{"formula": "HfAuCuIn", "sg": "#216", "xc": "PET-OMAD-S (machine-learned potential)", "remark": "without LO-TO splitting", "highest optical phonon frequency at Γ [1/cm]": 143}
{"formula": "YCo2BGe", "sg": "I4mm", "xc": "DFT-PBEsol", "remark": "without LO-TO splitting", "highest optical phonon frequency at Γ [1/cm]": 506}
{"formula": "MgOsO4", "sg": "#65", "xc": "SevenNet-0+D3(BJ) (machine-learned potential)", "remark": "without LO-TO splitting", "highest optical phonon frequency at Γ [1/cm]": 792}
{"formula": "NaLiNb2Se4", "sg": "P-3m1", "xc": "DFT-PBEsol", "remark": "without LO-TO splitting", "highest optical phonon frequency at Γ [1/cm]": 372}
{"formula": "TaW5Mo4", "sg": "#123", "xc": "EAM (force field)", "remark": "without LO-TO splitting", "highest optical phonon frequency at Γ [1/cm]": 239}
{"formula": "Ag2ZnSiO4", "sg": "I-4", "xc": "DFT-PBEsol", "remark": "without LO-TO splitting", "highest optical phonon frequency at Γ [1/cm]": 864}
{"formula": "Ba2ZnSn", "sg": "#11", "xc": "PET-OMat-S (machine-learned potential)", "remark": "without LO-TO splitting", "highest optical phonon frequency at Γ [1/cm]": 108}
{"formula": "LiRhS2", "sg": "#164", "xc": "DFT-PBEsol", "remark": "without LO-TO splitting", "highest optical phonon frequency at Γ [1/cm]": 339}
{"formula": "BaPd2Ag4", "sg": "#139", "xc": "DFT-PBEsol", "remark": "without LO-TO splitting", "highest optical phonon frequency at Γ [1/cm]": 190}
{"formula": "RbLiTeCl6", "sg": "#149", "xc": "DFT-PBEsol", "remark": "without LO-TO splitting", "highest optical phonon frequency at Γ [1/cm]": 304}
{"formula": "LaNiCu2", "sg": "#2", "xc": "DFT-PBEsol", "remark": "without LO-TO splitting", "highest optical phonon frequency at Γ [1/cm]": 268}
{"formula": "HfWSi2C4", "sg": "P3m1", "xc": "PET-MAD-S 1.6 (machine-learned potential)", "remark": "without LO-TO splitting", "highest optical phonon frequency at Γ [1/cm]": 802}